{"formula": "cadmium indium selenide", "sg": "I-42m, #121", "xc": "HSEsol", "mean atomic volume [Å³ per atom]": 28.0}
{"formula": "RbPt2S3", "sg": "R-3m, #166", "xc": "r2SCAN meta-GGA", "mean atomic volume [Å³ per atom]": 24.5}
{"formula": "FePdPt", "sg": "Imm2", "xc": "GGA-PBE", "mean atomic volume [Å³ per atom]": 14.5}
{"formula": "TlFeO2", "sg": "Ima2", "xc": "r2SCAN+U+rVV10", "mean atomic volume [Å³ per atom]": 15.9}